Calculated properties

TiTaC₂ in P4̄m2, tetragonal, at the lattice parameters of TaSiC₂ by DFT-PBEsol -> theoretical band gap 0.00 eV
AgLi in R3̄m, rhombohedral by PBE+D4 -> theoretical band gap 0.00 eV